LAK on r2SCAN geometries run on a-In–Ga–Zn–O with cation ratio In:Ga:Zn = 4:1:1, Zn atom (neighbours O at 1.92, 2.06 and 2.13 Å; H at 1.56 Å; nearest metal Ga at 2.93 Å; 1.56 Å from the defect) at interstitial H (charge -1; as H on metal; nearest metals Zn at 1.6 Å, In at 2.4 Å, Ga at 2.9 Å, In at 3.0 Å and In at 3.0 Å) (remark: such values missed their lab check; a learned potential made the glass; usually not the lowest form at this charge) finished: nuclear quadrupole coupling constant C_Q of ⁶⁷Zn = -39.2 MHz, electric-field-gradient (EFG) asymmetry η = 0.42
LAK on r2SCAN geometries run on a-In–Ga–Zn–O with cation ratio In:Ga:Zn = 1:3:6, Zn atom (bonded to 4 O at 1.92 to 2.05 Å), defect-free, quenched sample 5 (remark: such values missed their lab check; a learned potential made the glass) finished: nuclear quadrupole coupling constant C_Q of ⁶⁷Zn = 28.4 MHz
r²SCAN run on amorphous In-Ga-Zn oxide (In:Ga:Zn = 3:1:2), Zn atom (bonded to 5 O; to 4 O without the defect; 2.51 Å from the defect) at interstitial H (charge -1; as a hydroxyl; nearest metals Zn at 2.4 Å, Zn at 2.5 Å, Ga at 2.9 Å, Ga at 3.2 Å and In at 3.3 Å) (remark: such values missed their lab check; a learned potential made the glass; it may ionize in a larger cell; metals trap two of the electrons, and in HSE06 such forms are almost never as stable as charge +1; includes a lasting rearrangement of the glass) finished: nuclear quadrupole coupling constant C_Q of ⁶⁷Zn = 25.2 MHz, electric-field-gradient (EFG) asymmetry η = 0.64
r2SCAN with semicore states run on a-In–Ga–Zn–O with cation ratio In:Ga:Zn = 1:2:1, Zn atom (bonded to 4 O at 1.93 to 2.04 Å) (the higher in coupling of 2 such), defect-free, quenched sample 5 (remark: such values missed their lab check; a learned potential made the glass) finished: nuclear quadrupole coupling constant C_Q of ⁶⁷Zn = 13.7 MHz
r²SCAN run on amorphous In-Zn oxide (In:Zn = 1:3), Zn atom (bonded to 4 O; 2.36 Å from the defect) at interstitial H (charge -1; as a hydroxyl; nearest metals Zn at 2.4 Å, Zn at 2.9 Å, In at 2.9 Å, Zn at 2.9 Å and In at 3.0 Å) (remark: such values missed their lab check; a learned potential made the glass; it may ionize in a larger cell; metals trap two of the electrons, and in HSE06 such forms are almost never as stable as charge +1; includes a lasting rearrangement of the glass) finished: nuclear quadrupole coupling constant C_Q of ⁶⁷Zn = 14.2 MHz, electric-field-gradient (EFG) asymmetry η = 0.29
r²SCAN run on amorphous In-Zn-O with In:Zn = 1:5, Zn atom (bonded to 4 O; 3.75 Å from the defect) at interstitial H (charge -1; as a hydroxyl; nearest metals Zn at 2.4 Å, Zn at 2.6 Å, Zn at 2.7 Å, Zn at 2.9 Å and Zn at 3.0 Å) (remark: such values missed their lab check; a learned potential made the glass; it may ionize in a larger cell; metals trap two of the electrons, and in HSE06 such forms are almost never as stable as charge +1) finished: nuclear quadrupole coupling constant C_Q of ⁶⁷Zn = 22.8 MHz, electric-field-gradient (EFG) asymmetry η = 0.14
r²SCAN run on a-In–Ga–Zn–O with cation ratio In:Ga:Zn = 5:1:6, Zn atom (bonded to 4 O; 3.22 Å from the defect) at an O vacancy (charge 0; the missing O was bonded to 4 Zn; nearest metals Zn at 1.5 Å, Zn at 1.6 Å, Zn at 1.7 Å, Zn at 2.9 Å and Zn at 3.2 Å) (remark: such values missed their lab check; a learned potential made the glass) finished: nuclear quadrupole coupling constant C_Q of ⁶⁷Zn = 23.5 MHz, electric-field-gradient (EFG) asymmetry η = 0.72
HSE06 on r2SCAN geometries run on amorphous Ga-Zn-O with Ga:Zn = 1:2, Zn atom (bonded to 4 O; 3.74 Å from the defect) at an O vacancy holding two H (charge +2; as one H on metal and a hydroxyl; the missing O was bonded to 1 Ga and 3 Zn; nearest metals Ga at 1.7 Å, Zn at 2.1 Å, Zn at 2.3 Å, Zn at 2.9 Å and Ga at 3.4 Å) (remark: such values missed their lab check; a learned potential made the glass) finished: nuclear quadrupole coupling constant C_Q of ⁶⁷Zn = -17.9 MHz
HSE06 on r2SCAN geometries run on amorphous Ga-Zn-O with Ga:Zn = 1:5, Zn atom (neighbours O at 1.96, 1.96 and 2.05 Å; H at 1.68 Å; nearest metal Zn at 2.61 Å; 1.68 Å from the defect) at an O vacancy holding one H (charge -1; as H on metal; the missing O was bonded to 4 Zn; nearest metals Zn at 1.6 Å, Zn at 1.7 Å, Zn at 1.7 Å, Zn at 2.2 Å and Zn at 3.5 Å) (remark: such values missed their lab check; a learned potential made the glass; metals trap two of the electrons, and in HSE06 such forms are almost never as stable as charge +1) finished: nuclear quadrupole coupling constant C_Q of ⁶⁷Zn = -22.0 MHz, electric-field-gradient (EFG) asymmetry η = 0.77
LAK on r2SCAN geometries run on amorphous In-Zn-O with In:Zn = 1:2, Zn atom (bonded to 3 O; 3.89 Å from the defect) at an O vacancy (charge 0; the missing O was bonded to 2 In and 1 Zn; nearest metals Zn at 1.6 Å, In at 1.7 Å, In at 1.8 Å, In at 3.3 Å and Zn at 3.6 Å) (remark: such values missed their lab check; a learned potential made the glass) finished: nuclear quadrupole coupling constant C_Q of ⁶⁷Zn = 52.3 MHz
r2SCAN with semicore states run on amorphous Ga-Zn-O with Ga:Zn = 1:1, Zn atom (bonded to 4 O at 1.93 to 2.03 Å), defect-free, quenched sample 8 (remark: such values missed their lab check; a learned potential made the glass) finished: nuclear quadrupole coupling constant C_Q of ⁶⁷Zn = 22.4 MHz
r²SCAN run on amorphous In-Zn oxide (In:Zn = 5:1), Zn atom (bonded to 4 O; 3.96 Å from the defect) at an O vacancy holding two H (charge 0; as two H on metals; the missing O was bonded to 3 In; nearest metals In at 2.0 Å, In at 2.3 Å, In at 2.5 Å, Zn at 2.9 Å and In at 3.4 Å) (remark: such values missed their lab check; a learned potential made the glass) finished: nuclear quadrupole coupling constant C_Q of ⁶⁷Zn = 21.3 MHz, electric-field-gradient (EFG) asymmetry η = 0.54
LAK on r2SCAN geometries run on a-In–Ga–Zn–O with cation ratio In:Ga:Zn = 1:1:2, Zn atom (bonded to 4 O; 3.10 Å from the defect) at an O vacancy holding one H (charge -1; as H on metal; the missing O was bonded to 1 In and 3 Zn; nearest metals Zn at 1.7 Å, In at 1.8 Å, Zn at 2.2 Å, Zn at 2.5 Å and Zn at 3.5 Å) (remark: such values missed their lab check; a learned potential made the glass; it may ionize in a larger cell; metals trap two of the electrons, and in HSE06 such forms are almost never as stable as charge +1) finished: nuclear quadrupole coupling constant C_Q of ⁶⁷Zn = -21.2 MHz
HSE06 on r2SCAN geometries run on a-In–Ga–Zn–O with cation ratio In:Ga:Zn = 2:1:3, Zn atom (bonded to 4 O; 3.86 Å from the defect) at an O vacancy (charge +2; the missing O was bonded to 2 In and 2 Zn; nearest metals Zn at 1.8 Å, In at 2.6 Å, Zn at 2.6 Å, In at 2.7 Å and In at 3.4 Å) (remark: such values missed their lab check; a learned potential made the glass; includes a lasting rearrangement of the glass) finished: nuclear quadrupole coupling constant C_Q of ⁶⁷Zn = 23.2 MHz
LAK on r2SCAN geometries run on a-In–Ga–Zn–O with cation ratio In:Ga:Zn = 1:1:4, Zn atom (bonded to 4 O; 3.25 Å from the defect) at an O vacancy (charge 0; the missing O was bonded to 2 In and 2 Zn; nearest metals In at 1.5 Å, Zn at 1.8 Å, Zn at 2.2 Å, Ga at 3.0 Å and In at 3.1 Å) (remark: such values missed their lab check; a learned potential made the glass) finished: nuclear quadrupole coupling constant C_Q of ⁶⁷Zn = 40.1 MHz
LAK on r2SCAN geometries run on amorphous Ga-Zn-O with Ga:Zn = 2:1, Zn atom (bonded to 5 O at 1.92 to 2.26 Å), defect-free, quenched sample 6 (remark: such values missed their lab check; a learned potential made the glass) finished: nuclear quadrupole coupling constant C_Q of ⁶⁷Zn = -23.2 MHz
r²SCAN run on amorphous In-Zn-O with In:Zn = 1:1, Zn atom (bonded to 3 O and 1 H; to 4 O without the defect; 1.64 Å from the defect) at interstitial H (charge -1; as H on metal; nearest metals Zn at 1.6 Å, Zn at 1.6 Å, In at 2.9 Å, In at 2.9 Å and In at 3.2 Å) (remark: such values missed their lab check; a learned potential made the glass; usually not the lowest form at this charge; includes a lasting rearrangement of the glass; the sign means little, as η is near 1) finished: nuclear quadrupole coupling constant C_Q of ⁶⁷Zn = -12.6 MHz, electric-field-gradient (EFG) asymmetry η = 0.95
LAK on r2SCAN geometries run on amorphous Ga-Zn-O with Ga:Zn = 5:1, Zn atom (bonded to 5 O; 3.53 Å from the defect) at an O vacancy (charge 0; the missing O was bonded to 3 Ga; nearest metals Ga at 1.5 Å, Ga at 1.6 Å, Ga at 2.3 Å, Ga at 3.4 Å and Ga at 3.4 Å) (remark: such values missed their lab check; a learned potential made the glass; the sign means little, as η is near 1) finished: nuclear quadrupole coupling constant C_Q of ⁶⁷Zn = 13.1 MHz
LAK on r2SCAN geometries run on amorphous In-Ga-Zn oxide (In:Ga:Zn = 1:3:2), Zn atom (bonded to 4 O at 1.94 to 2.10 Å), defect-free, quenched sample 6 (remark: such values missed their lab check; a learned potential made the glass) finished: nuclear quadrupole coupling constant C_Q of ⁶⁷Zn = 36.2 MHz
LAK on r2SCAN geometries run on a-In–Ga–Zn–O with cation ratio In:Ga:Zn = 3:1:1, Zn atom (bonded to 4 O at 1.87 to 2.05 Å), defect-free, quenched sample 7 (remark: such values missed their lab check; a learned potential made the glass) finished: nuclear quadrupole coupling constant C_Q of ⁶⁷Zn = -27.2 MHz